{"formula": "wurtzite ZnO", "sg": "P63mc", "case": "N on O's site next to interstitial Li, charge +1, spin 1/2, about Cs symmetry, nucleus: Zn with 3 O at 1.97 to 2.00 Å and 1 N at 1.98 Å, 1.98 Å from the atom with the most spin", "xc": "DD-PBE0 on HSE06 geometries", "remark": "the isotropic part lacks core polarization", "isotropic part of the zinc-67 hyperfine coupling [MHz]": -10.2, "⁶⁷Zn dipolar hyperfine coupling T (A∥ = a_iso + 2T) [MHz]": 3.67}
{"formula": "2H-AlN", "case": "Ti replacing Al complexed with Zn replacing Al, charge +1, spin 1/2, about Cs symmetry, nucleus: Zn with 4 N at 1.95 to 2.21 Å, part of the defect, 2.21 Å from the atom with the most spin", "xc": "DD-PBE0 on HSE06 geometries", "remark": "the isotropic part lacks core polarization", "isotropic part of the zinc-67 hyperfine coupling [MHz]": -57.0, "⁶⁷Zn dipolar hyperfine coupling T (A∥ = a_iso + 2T) [MHz]": 8.86}
{"formula": "alpha-Al₂O₃", "sg": "R3̄c, no. 167", "case": "Ca replacing Al complexed with Zn replacing Al, charge -1, spin 1/2, about C1 symmetry, nucleus: Zn with 5 O at 1.90 to 2.25 Å, part of the defect, 2.33 Å from the atom with the most spin", "xc": "r²SCAN on HSE06 geometries", "remark": "the isotropic part lacks core polarization", "isotropic part of the zinc-67 hyperfine coupling [MHz]": -17.6, "⁶⁷Zn dipolar hyperfine coupling T (A∥ = a_iso + 2T) [MHz]": -3.87}
{"formula": "beta-Ga2O3", "sg": "C2/m", "case": "Fe on Ga's site next to Zn on Ga's site, charge +2, spin 3, on the Ga site with 4 O at a mean 1.84 Å and the Ga site with 6 O at a mean 2.00 Å, about C1 symmetry, nucleus: Zn with 4 O at 1.89 to 2.00 Å, part of the defect, 3.3 Å from the atom with the most spin", "xc": "PBEsol on HSE06 geometries", "remark": "the ground state is unsure; not a gapped ground state in this method; the isotropic part lacks core polarization", "isotropic part of the zinc-67 hyperfine coupling [MHz]": -1.09, "⁶⁷Zn dipolar hyperfine coupling T (A∥ = a_iso + 2T) [MHz]": 0.60}
{"formula": "diamond cubic Si", "sg": "Fd-3m", "case": "Zn on Si's site next to interstitial Na, charge 0, spin 1/2, about Cs symmetry, nucleus: Zn with 4 Si at 2.29 to 2.71 Å and 1 Na at 2.50 Å, part of the defect, 2.71 Å from the atom with the most spin", "xc": "DFT-HSE06", "remark": "probably depends on the cell's size; the isotropic part lacks core polarization", "isotropic part of the zinc-67 hyperfine coupling [MHz]": -7.61, "⁶⁷Zn dipolar hyperfine coupling T (A∥ = a_iso + 2T) [MHz]": 6.88}